First-principles data

* α-cristobalite SiO2(101) surface with 4.9 single silanol groups per nm², band of the symmetric In-O stretch of OH bonded to In (mixed with the bend of OH bonded to In and Si; one mode per cell) at the reacting site before the step In-O-H* + HfCl4 → In-O-HfCl3* + HCl (earlier: InMe3 binds at O-H and loses Me as CH4, then H2O replaces the grafted group's Me with OH, releasing CH4 (twice)), 1.6 nm² supercell: rev-vdW-DF2 (remark: such values missed their lab check in r2SCAN+rVV10; less sure, as it couples to atoms that were held) harmonic wavenumber 527 cm-1